Calculated properties

[r2SCAN+rVV10] CaMgSb (space group I4/mmm): net spin moment = 0.00 μ_B/atom
[r2SCAN meta-GGA] MnCo3 (space group Pm-3m), (111)-oriented surface: O adsorption energy (r2SCAN) = -0.716 eV
[r2SCAN+rVV10] Ce2FeRu3 (space group R-3m), (11-20)-oriented surface: workfunction = 3.63 eV
[r2SCAN meta-GGA] Y3TaPt12 (space group P4/mmm): net spin moment = 0.00 μ_B/atom